Calculated properties

formula, symmetry, system, functional, calculated widest DOS gap near the Fermi level EF [eV], calculated occupied-unoccupied gap [eV]
RbCs3Br4, "I4/mmm, no. 139", "sodium at the rubidium position, sublattice concentration 1/5", PBE0, 6.000, 6.000